With DFT (PBEsol), we obtain for the (100) surface of CrAu8 [I4/mmm] (8.6 Å film) a work function φ of 5.08 eV.
Calculations on tetragonal RbSrCl2Br [P4/mbm] with DFT-LDA yield a computed VBM–CBM gap of 4.21 eV.
Calculations on Va_{S}^0 in tetragonal ordered Mg0.5Cd0.5S [P-4m2] (supercell size: 32 atoms) with r2SCAN meta-GGA yield an avg. 1NN radial relaxation around the defect (+ outward, − inward) of -0.241 Å and a max. displacement of host atoms of 0.624 Å.
Calculations on a neutral Cu interstitial in Cd3HgZn2Te6 [P3m1] (36-atom cell) with DFT (PBEsol) yield a max. displacement of host atoms of 0.165 Å.